## near-interface Ge vacancy in SiO2/Ge(001), d = 7.7 Å into Ge from interface 1, 4 bonded Ge neighbours
TASK results
remark: one site in one model; shallow levels aren't counted
most stable defect charge state with the Fermi energy at the top of the germanium valence band: -1 e
most stable charge state for a Fermi level at the Ge conduction-band edge: -3 e